compound  space group  theory  remark  result
Ag2LiSbCl6  No. 146  r2SCAN shifted to the HSE06 gap  -  refractive index for 589 nm light polarised normal to the c axis 2.14; refractive index along the c axis at 589 nm 2.09
gray As  -  r2SCAN+rVV10  -  number of electrons in occupied 4s states per As atom 1.8; centroid of the occupied As 4s PDOS (EF = 0) -11.32 eV; number of electrons in occupied 4p states per As atom 3.2; centroid of the occupied As 4p PDOS (EF = 0) -4.34 eV
GaMnCr2  No. 44  r²SCAN  -  largest sphere-integrated spin magnetic moment 3.57 μB
CoFeTiGe  No. 216  r²SCAN  -  wavelength of the reflectance dip 660 nm; reflectivity at the dip 46 %
TaGdSi  No. 129  r²SCAN  -  unsigned on-site spin magnetic moment (Gd, w/ SOC) 7.25 μB; total spin magnetization with SOC 7.64 μB per formula unit
AmSbO4  No. 14  r²SCAN  -  largest sphere-integrated spin magnetic moment 5.40 μB; stabilization energy of the best altermagnetic state over the best competing magnetic state -0.3 meV per magnetic atom
Ir3Sr2Ge  No. 166  r²SCAN  -  ΔHf -0.41 eV atom⁻¹
YHf2P3  Immm  r²SCAN  -  calculated SOC-corrected band gap 0.00 eV
TiRb2TeO6  No. 146  r²SCAN  -  number of electrons in occupied 5p states per Te atom 1.2; mean energy of the filled tellurium 5p states measured from the valence band edge -4.63 eV; number of electrons in occupied 2p states per O atom 5.0; mean energy of the filled oxygen 2p states measured from the valence band edge -1.74 eV
C24H38Cu4I6N4O4  No. 2  r2SCAN+rVV10  -  number of electrons in occupied 2p states per N atom 2.8; mean energy of the filled nitrogen 2p states measured from the valence band edge -6.96 eV; number of electrons in occupied 1s states per H atom 0.6; mean energy of the filled hydrogen 1s states measured from the valence band edge -6.90 eV; number of electrons in occupied 3d states per Cu atom 9.8; mean energy of the filled copper 3d states measured from the valence band edge -1.42 eV
PtLi2P  No. 160  r²SCAN  -  mean Bader basin volume V_Bader of Li 3.6 Å³; mean Bader basin volume V_Bader of Pt 28.8 Å³; mean Bader basin volume V_Bader of P 22.8 Å³
GaKBr3  No. 11  r2SCAN+rVV10  -  mean energy of the filled bromine 4p states measured from the valence band edge -1.54 eV
Ga3AgTi2  No. 44  r²SCAN  -  Ti 3d partial density of states at the Fermi level per eV per Ti atom 0.78; Ag 4d partial density of states at the Fermi level per eV per Ag atom 0.057; Ga 4s partial density of states at the Fermi level per eV per Ga atom 0.010; Ga 4p partial density of states at the Fermi level per eV per Ga atom 0.084
InPtY4  No. 216  r²SCAN  -  zz component of the In electric-field-gradient tensor in its principal axis system 12.6 ×10²¹ V/m²; EFG asymmetry parameter η at the In site 0.00; In quadrupolar coupling magnitude 236 MHz; highest nuclear quadrupole resonance frequency of indium 39.3 MHz
ZnCu3F8  No. 1  r²SCAN  -  single-crystal elastic constant C11 85.1 GPa; single-crystal elastic constant C12 16.7 GPa; single-crystal elastic constant C13 62.9 GPa; single-crystal elastic constant C22 86.9 GPa; single-crystal elastic constant C23 33.4 GPa; single-crystal elastic constant C33 108 GPa
Al5ScY4  No. 123  r²SCAN  -  zz component of the Sc electric-field-gradient tensor in its principal axis system 0.57 ×10²¹ V/m²; EFG asymmetry parameter η at the Sc site 0.00; Sc quadrupolar coupling magnitude 3.05 MHz; highest nuclear quadrupole resonance frequency of scandium 0.654 MHz
La4Ni3Sb8  P-4m2  r2SCAN+rVV10  -  L* value 72; CIELAB a* (+ red, − green) -1; color parameter b* 5; chroma C* 5
TlSrTiCl6  Cc  HSE  -  calculated energy band gap 2.62 eV
Ag5Sb  No. 65  r²SCAN  -  L* value 83; CIELAB a* (+ red, − green) -1; color parameter b* 4; chroma C* 4
ZnNi4La2P3  No. 115  r²SCAN  metallic, and in good metals electrons carry most of the heat  bulk modulus divided by modulus of rigidity 2.12; longitudinal acoustic velocity 5.54 km s⁻¹; transverse sound velocity 2.98 km s⁻¹; mean sound velocity vm 3.33 km s⁻¹; T_Debye 397 K; minimum lattice contribution to the thermal conductivity 1.0 W m⁻¹ K⁻¹
C6H4BrNO2  P21/c  r2SCAN+rVV10 shifted to the HSE06 gap  -  index of refraction at 589 nm along a principal axis tilted 29° from a 1.57; refractive index n for 589 nm light polarised at 34° to the c axis 1.96; refractive index along the b axis at 589 nm 2.05
SnMnMo2N  No. 123  r²SCAN  -  volume per atom 14.0 A^3/atom
Fe4Hf3Ge2Si2  No. 71  r²SCAN  -  volume per atom 14.8 A^3/atom
IrSrBN  No. 129  r²SCAN  -  density of states at the Fermi level 0.38 per eV per atom